## magnesium peroxide (No. 205), +3% [001] uniaxial strain, lateral dimensions fixed
DFT (PBEsol) results
remark: without LO-TO splitting
top optical phonon: 889 cm-1

## Ga3 P1 Sb2 (No. 156), strained +4.5% in shear between [0001] and [11-20]
DFT-LDA results
remark: without LO-TO splitting
top optical phonon: 349 cm-1